First-principles data

Ac2CoTiO6 (No. 12) by r2SCAN+U => calculated minimum direct energy gap 2.88 eV
Mn3Cr2Se6 (No. 164) by r2SCAN+rVV10 => theoretical density 5.57 g/cm³, cohesive energy (E_coh) 3.93 eV per atom